Calculated properties

Q: What does SevenNet-0 (machine-learned potential) give for Al1 Ga3 O8 Zn2 (space group R3̄m)?
A: The isotropic shear modulus μ (Hill approximation) is 69.42 GPa, the Hill-averaged Young's modulus is 183.2 GPa, the c11 is 285.3 GPa, the c12 is 126.5 GPa, the c13 is 101.1 GPa and the c33 is 295.2 GPa.

Task: estimate the DFT-LDA result for Mo1 S4 W1 (space group Pm) (-1% biaxial strain in the (001) plane).
Answer: directionally averaged hole effective mass (harmonic mean) 0.690 mₑ